Simulation summary

DFT-LDA gives monoclinic Ag$_2$ZnSiSe$_2$S$_2$ (Pc) (remark: doubtful: it includes the strain energy of another functional's geometry) an Ag$_2$ZnSiS$_4$–Ag$_2$ZnSiSe$_4$ mixing energy (Pmn21 endmembers as reference) of 1.936 meV per atom.
HSE06 hybrid DFT predicts that triclinic ordered Ag$_2$ZnSiSe$_{1.5}$S$_{2.5}$ (P1) (remark: doubtful: it includes the strain energy of another functional's geometry) has an Ag$_2$ZnSiS$_4$–Ag$_2$ZnSiSe$_4$ mixing energy (Pmn21 endmembers as reference) of -0.236 meV per atom.